First-principles data

According to r2SCAN with HSE06 band edges, a Nb4N5/Si(110) stack (remark: this method failed its lab check) has an electron barrier of 0.29 eV and a hole barrier of 0.83 eV.
At the r2SCAN+rVV10 with HSE06 band edges level, Ir(001) on Ta3N5(011) (pseudobrookite structure) shows an electron barrier of 0.48 eV.